Simulation summary

1. bare (100) face of silicon (asymmetric dimers, p(2×2) periodicity) versus noncrystalline HfO2 carrying 6.7 OH groups per square nanometre, initial uptake of PH3 with no inhibitor, 10 Pa precursor partial pressure: transition-state theory on rev-vdW-DF2//r2SCAN+rVV10 (no better than guessing on published processes) (remark: this method missed its lab check on sticking probabilities; first steps on ideal surfaces, not a film's selectivity; one patch of a glass that a learned potential made; the limits are for a further step that takes 1 s or no time; this approach missed its lab check on selectivity; uptake on HfO2 may be too low; uptake on bare Si may be too low) lower limit of log10 of the uptake rate on bare Si over that on HfO2 (400 °C) 3.6, lower limit of log10 of the uptake rate on bare Si over that on HfO2 (500 °C) 1.5, lower limit of log10 of the uptake rate on bare Si over that on HfO2 (600 °C) -0.1, upper limit of log10 of the uptake rate on bare Si over that on HfO2 (400 °C) 17.7, upper limit of log10 of the uptake rate on bare Si over that on HfO2 (500 °C) 15.8, upper limit of log10 of the uptake rate on bare Si over that on HfO2 (600 °C) 14.3